MACE-MPA-0+D3(BJ) (machine-learned potential) gives aluminium arsenide (shear strain of +2.4% between the [001] and [110] directions) a strain energy E<sub>s</sub> of 2.004 meV atom⁻¹ and a shear component of the stress tensor of 1.177 GPa.
MACE-MPA-0+D3(BJ) (machine-learned potential) gives GeSiO<sub>4</sub> (Cmmm, #65) ((001) plane strained biaxially by -3%) a strain energy E<sub>s</sub> of 24.16 meV atom⁻¹ and an average in-plane stress (tensile positive) of -15.71 GPa.
DFT (PBEsol) predicts that chalcopyrite zinc tin nitride ((001) plane strained biaxially by +0.5%) has a strain energy E<sub>s</sub> of 0.335 meV atom⁻¹ and an average in-plane stress (tensile positive) of 0.796 GPa.
r2SCAN meta-GGA predicts that PtLaSbO<sub>6</sub> (P312, #149) ((0001) plane strained biaxially by -1.6%) has a strain energy E<sub>s</sub> of 5.854 meV atom⁻¹ and an average in-plane stress (tensile positive) of -4.223 GPa.
PET-OMat-S (machine-learned potential) predicts that yttrium hypocarbide electride (R-3m, #166) (shear strain of +4.5% between the [11-20] and [1-100] directions) has a strain energy E<sub>s</sub> of 6.766 meV atom⁻¹ and a shear component of the stress tensor of 2.056 GPa.
DFT-LDA predicts that rock salt barium monoxide (Fm-3m, #225) ((001) plane strained biaxially by -1.2%) has a strain energy E<sub>s</sub> of 3.576 meV atom⁻¹ and an average in-plane stress (tensile positive) of -2.262 GPa.
PET-OMAD-S (machine-learned potential) gives Pt (Fm-3m) (+0.5% biaxial strain in the (110) plane) a strain energy E<sub>s</sub> of 0.567 meV atom⁻¹ and an average in-plane stress (tensile positive) of 1.229 GPa.
SevenNet-l3i5+D3(BJ) (machine-learned potential) gives BiLiOSe (P4/nmm, #129) ((001) plane strained biaxially by -2.25%) a strain energy E<sub>s</sub> of 8.179 meV atom⁻¹ and an average in-plane stress (tensile positive) of -3.388 GPa.
DFT (PBEsol) predicts that RuAsTe (P21/c) (+3.6% shear strain between [100] and [010]) has a strain energy E<sub>s</sub> of 8.257 meV atom⁻¹ and a shear component of the stress tensor of 3.768 GPa.
B1WC predicts that tantalum monophosphide (I4<sub>1</sub>md, #109) (-0.8% uniaxial deformation along [110]) has a strain energy E<sub>s</sub> of 1.580 meV atom⁻¹ and a σ<sub>uniaxial</sub> (tensile > 0) of -3.736 GPa.
r2SCAN meta-GGA gives ZnCdSSe (Pmm2, #25) ((001) plane strained biaxially by -1.2%) a strain energy E<sub>s</sub> of 1.707 meV atom⁻¹ and an average in-plane stress (tensile positive) of -0.818 GPa.
non-SCC DFTB (tight binding) predicts that SiO2 (C2) (+1.5% uniaxial strain along [100], other dimensions held) has a strain energy E<sub>s</sub> of 1.045 meV atom⁻¹ and a σ<sub>uniaxial</sub> (tensile > 0) of 1.403 GPa.
r2SCAN meta-GGA predicts that 10H-carborundum (P3m1, #156) (-1% uniaxial deformation along [0001]) has a strain energy E<sub>s</sub> of 1.851 meV atom⁻¹ and a σ<sub>uniaxial</sub> (tensile > 0) of -5.771 GPa.
PET-MAD-S 1.6 (machine-learned potential) gives MgCd3SeTe3 (Pmm2) (+2% uniaxial strain along [010], other dimensions held) a strain energy E<sub>s</sub> of 2.442 meV atom⁻¹ and a σ<sub>uniaxial</sub> (tensile > 0) of 1.175 GPa.
DFT (PBEsol) gives the magnesium zinc telluride Mg<sub>3</sub>ZnTe<sub>4</sub> (P-43m, #215) ((111)-plane biaxial strain: +4.5%, cell clamped out of plane) a strain energy E<sub>s</sub> of 33.39 meV atom⁻¹ and an average in-plane stress (tensile positive) of 3.385 GPa.
EAM (force field) predicts that Co<sub>2</sub>PtNi intermetallic (I4/mmm, #139) ((100) plane strained biaxially by -3%) has a strain energy E<sub>s</sub> of 12.07 meV atom⁻¹ and an average in-plane stress (tensile positive) of -6.002 GPa.